TiSi₂ (titanium silicide) [#63], Sᵢ, another low site, S next to 2 Si and 3 Ti, host Si displaced off the lattice sites, 1.13 Å from the nearest ideal Si site by r2SCAN → shortest S-Si distance 2.08 Å, shortest S-Ti distance 2.26 Å
TaSi₂ (tantalum silicide) [#180], Sᵢ, another low site, S next to 4 Si and 3 Ta, host Si displaced off the lattice sites, 0.83 Å from the nearest ideal Si site by r2SCAN → shortest S-Si distance 2.07 Å, shortest S-Ta distance 2.46 Å